intermetallic Ca4Ga2Al (10-11) [R-3m] (8.7 Å film) was studied in r2SCAN, where its density of states within about 0.2 eV of the Fermi energy equals 1.154 states/eV per atom. Within SevenNet-0 (machine-learned potential), In5P3As2 [R-3m] (remark: without LO-TO splitting) is found to have a highest Γ-point phonon frequency of 201 cm⁻¹. A (100)-oriented surface of barium zinc silicide (BaZn2Si2) [I4/mmm] (4.4 Å film) was studied in HSE06, where its theoretical Eg equals 0.00 eV. Within PBEsol, As substituting for Se (AsSe) (site 1 of 5) in a sheet of Ga8Te3Se5 (10% As) (remark: doubtful) is found to have an IP of 5.45 eV. intermetallic ScPd (110) [Cmcm] (9.4 Å film) was studied in MS-PBEl, where its theoretical Eg equals 0.00 eV. Experimentally, bulk ScPd (CsCl type, Pm-3m) has a band gap of 0 eV (a metal, no gap). Within vdW-DF3-opt2, the (001) surface of Hf2Mo2C3 [C2/m] (15.6 Å film) is found to have a density of states within about 0.2 eV of the Fermi energy of 0.515 states/eV per atom. A neutral Cu-on-Se antisite defect (CuSe) (4-fold site) in cesium copper zirconium selenide (CsCuZrSe3) [Cmcm] (36-atom cell, from the pure elements) was studied in PBEsol, where its E_form equals 3.50 eV. FeCuO3 [R-3] was studied in PBEsol+DMFT (remark: not the ground state), where its maximum long-time d-shell magnetic moment in the paramagnetic phase equals 2.002 μB and its largest unscreened (instantaneous) d-shell local moment equals 2.324 μB. gadolinium scandium silicide (GdScSi) [I4/mmm] was studied in PBEsol, where its E_f equals -0.70 eV per atom. Within r2SCAN, a neutral U monovacancy (VU) in uranium oxytelluride (UOTe) [P4/nmm] (24-atom cell) is found to have a net magnetic moment of the simulation cell (spin only) of 10.58 μB and a highest spin magnetic moment among all atomic sites of 1.784 μB. Within r2SCAN, lanthanum cobalt rhodium oxide (La2CoRhO6) [R-3] is found to have a highest spin magnetic moment among all atomic sites of 2.803 μB. Rh2O3(II)-type gallium oxide (100) (3.7 Å film) was studied in PBEsol, where its IP equals 6.67 eV. Ta substituting for Co (TaCo) in D019 MoCo3 (1 in 18) was studied in rMS-RPBEl (remark: doubtful), where its net magnetic moment of the simulation cell (spin only) equals 9.421 μB. Within PBEsol, intermetallic Li2NiIn (110) [F-43m] (4.3 Å film) is found to have a surface energy σ of 0.89 J m⁻². Within LDA, scandium manganese germanide (ScMnGe) [I4/mmm] is found to have a density of states within about 0.2 eV of the Fermi energy of 0.926 states/eV per atom, a degree of spin polarisation around EF of -24.18 % and a highest spin magnetic moment among all atomic sites of 1.606 μB. A neutral O monovacancy (VO) (4-fold site) in barium yttrium zirconium oxide (Ba2YZrO6) [C2/m] (30-atom cell, from the pure elements) was studied in PBEsol, where its E_form equals -0.18 eV.